According to r²SCAN, zirconium replacing calcium in monoclinic CaPd2P2 (P2/m) (on 1 of 6 sublattice sites) has a length of lattice vector a of 4.061 Å, a cell length b of 4.059 Å, a lattice constant c of 5.047 Å, a mean distance between the dopant and its 16 nearest neighbours of 3.103 Å and a volumetric strain based on volume per atom of -1.284 %.
According to r²SCAN, the (110) surface of β′-TiNi2Al (8.2-Å-thick slab) has a surface formation energy of 2.0 J/m².
According to r²SCAN, tetragonal Fe5Co4Ni (P4/m) has a D(E) averaged from about 0.4 eV below to about 0.4 eV above EF of 0.646 states/eV per atom, a spin polarization near the Fermi level of -59.35 % and a maximum atom-resolved spin moment of 2.993 Bohr magnetons.
According to PBEsol+D3(BJ), sulfur replacing nitrogen (site 4 of 4) in monoclinic In5N4P (Cm) (on 1 of 12 sublattice sites) has a D(E) averaged from about 0.4 eV below to about 0.4 eV above EF of 0.105 states/eV per atom.
At the rev-vdW-DF2 level, orthorhombic TaPt2Pd (Pmmn) shows a D(E) averaged from about 0.4 eV below to about 0.4 eV above EF of 0.475 states/eV per atom.
According to r²SCAN, rhombohedral CrTi2ZrN4 (R3m) has a formation enthalpy of -1.6 eV/atom.
At the rev-vdW-DF2 level, the (101) surface of tetragonal Zr5AgIn4 (P4/mmm) (9.2-Å-thick slab) (remark: doubtful: it includes the strain energy of another functional's geometry) shows a surface formation energy of 1.7 J/m².
According to r²SCAN, hexagonal CaPd3Au2 (P6/mmm) has a length of lattice vector a of 5.395 Å and a lattice constant c of 4.510 Å.
According to r²SCAN+rVV10, silver replacing niobium in L12 NbRu3 (on 1 of 8 sublattice sites) (remark: doubtful) has a ΔE_sub of 3.3 eV.
According to HISS, the (001) surface of monoclinic FeBi2F8 (C2/m) (8.8-Å-thick slab) has a net spin moment of 0.4 μB/atom.
At the r²SCAN+rVV10 level, the (10-10) surface of rhombohedral Ti2Pt3Cu3 (R32) (4.0-Å-thick slab) shows a workfunction of 4.4 eV.
At the MACE-MPA-0 (machine-learned potential) level, the (11-20) surface of hexagonal SrPtZn (P-6m2) (10.8-Å-thick slab) shows a surface formation energy of 0.8 J/m².
At the r²SCAN+D3(BJ)+SOC level, hexagonal Ta4Al3 (P6/mmm) shows a D(E) averaged from about 0.4 eV below to about 0.4 eV above EF of 0.690 states/eV per atom.
At the rVV10 level, a sheet of orthorhombic ordered W0.5Mo0.5S2 (Cmm2) (thickness of 3 layers) shows a CBM depth below vacuum of 4.4 eV.
At the LDA level, the (100) surface of orthorhombic ordered InP0.5As0.5 (Pmn2_1) (4.2-Å-thick slab) shows a CBM depth below vacuum of 3.7 eV.
At the r²SCAN level, the (001) surface of monoclinic PdNiSn4 (P2_1/c) (10.2-Å-thick slab) shows a surface formation energy of 0.5 J/m².
According to WC, the (010) surface of monoclinic Cu2GeO3 (Cc) (15.9-Å-thick slab) (remark: doubtful: the cells may differ in a second way, such as a distortion that only some of them made, so their differences needn't come from the stated change) has a CBM depth below vacuum of 5.1 eV.
At the HSE level, neutral interstitial hydrogen in orthorhombic MgRuNiGa (Pmmm) (32-atom supercell) shows a D(E) averaged from about 0.4 eV below to about 0.4 eV above EF of 0.241 states/eV per atom.
According to r²SCAN, the (11-20) surface of rhombohedral Cr2HfVN4 (R3m) (7.6-Å-thick slab) (remark: doubtful) has a workfunction of 3.9 eV.
At the GGA-PBEsol level, molybdenum replacing tungsten in cubic WMnRu2 (Fm-3m) (on 1 of 8 sublattice sites) shows a length of lattice vector a of 6.067 Å, a mean distance between the dopant and its 8 nearest neighbours of 2.636 Å and a volumetric strain based on volume per atom of -0.107 %.
At the SOGGA level, gallium replacing aluminum (site 2 of 4) in orthorhombic ordered In0.2Al0.8P0.2As0.8 (Imm2) (on 1 of 20 sublattice sites) (remark: doubtful: it includes the strain energy of another functional's geometry) shows a ΔE_sub of 0.2 eV.
At the r²SCAN level, neutral interstitial nitrogen in tetragonal TiCuAl4 (I4/mmm) (24-atom supercell) shows a maximum atomic displacement in the host lattice of 2.434 Å.
At the HSE level, triclinic ordered LiSi1.5Ge0.5As3 (P1) shows a mh* (harmonic average over directions) of 0.533 m₀ and a ΔE_mix vs. Imm2 LiGe2As3 and Imm2 LiSi2As3 of 0.056 meV atom⁻¹.
At the MACE-MPA-0 (machine-learned potential) level, a neutral P-on-Al antisite in NiAs-type AlP (P63/mmc) (72-atom cell, P-rich) shows a defect formation enthalpy ΔHf of 1.0 eV.